Computed values

Q: What does r2SCAN on r2SCAN+rVV10 geometries give for a C atom (in C4H10Al; bonded to 3 H and C; 2.7 Å above the adsorbate-free surface's top heavy atom) of the adsorbed product of the step O-H* + AlEt3 → O-AlEt2* + C2H6 on α-cristobalite SiO2(101) with 4.9 single silanols per nm² (coverage 0.61 per nm²) (remark: the product may have lower forms)?
A: The Bader charge on C in the ground state is 0.01 e, the final-state partial charge on C from Bader analysis, including the charge of the core hole is -1.07 e and the Bader electrons gained by the adsorbate upon core-hole creation (overestimates the charge transfer) is 0.06.